Simulation summary

Ti₃PdSe₆ (space group R3̄) / r²SCAN (remark: metallic, and in good metals electrons carry most of the heat) / bulk/shear modulus ratio: 1.94 / vl: 4.18 km/s / speed of sound (transverse waves): 2.31 km/s / vm: 2.57 km/s / Debye temp.: 279 K / κph,min: 0.65 W/mK